r2SCAN meta-GGA run on W₂SiGe (#10) finished: mean distance d_avg of the 12 nearest atoms from the W site = 2.810 angstrom
r2SCAN meta-GGA run on Ti-W-Al compound Ti₃WAl₄ (#12) finished: mean distance d_avg of the 12 nearest atoms from the W site = 2.804 angstrom